First-principles data

Pb2HfTiO6 in Fm-3m / DFT (PBEsol) / hole mass (harmonic mean over directions) 0.440 m_e
Ni$_2$Pt$_2$GeSi in P4mm / r2SCAN meta-GGA / energy of formation -0.51 eV per atom
C$_4$H$_4$N$_8$ in P2$_1$/c / rVV10 / calculated smallest direct gap 2.256 eV
CoFeSr$_6$C$_8$ in P$\bar{1}$ / PET-OMat-S (machine-learned potential) / shear modulus (Hill average) 24.99 GPa / Young's modulus (Hill average) 64.46 GPa / Poisson's ratio (Hill average) 0.290 / longitudinal speed of sound in a polycrystal 4.498 km/s / transverse speed of sound in a polycrystal 2.447 km/s / elastic Debye temperature 308.3 K